DFT results

When AgAuIn<sub>2</sub> (Fm-3m, cubic) is calculated with HSEsol, the near-Fermi-level density of states (DOS, window half-width ≈ 0.2 eV) is 0.349 states/eV per atom.
We ran HSE06 on RhZrHf<sub>2</sub> (P4/mmm, tetragonal) and found that its near-Fermi-level density of states (DOS, window half-width ≈ 0.2 eV) is 0.692 states/eV per atom, its average Fermi velocity is 4.231 10⁵ m/s, its shear modulus (VRH average) is 58.01 GPa, its polycrystalline Young's modulus (Hill) is 151.6 GPa, its elastic stiffness constant C<sub>11</sub> is 205.3 GPa and its elastic stiffness constant C<sub>12</sub> is 115.7 GPa.